Computed values

1. niobium disulfide (P3̄m1, No. 164): GFN1-xTB (tight binding) elastic constant C13 53.83 GPa, elastic constant C33 213.1 GPa, elastic constant C44 18.22 GPa, Poisson's ratio (Hill average) 0.329
2. TaN (P63/mmc): PBEsol elastic constant C13 189.9 GPa, elastic constant C33 679.3 GPa, elastic constant C44 230.5 GPa, Poisson's ratio (Hill average) 0.238, longitudinal speed of sound in a polycrystal 6.585 km/s, transverse speed of sound in a polycrystal 3.862 km/s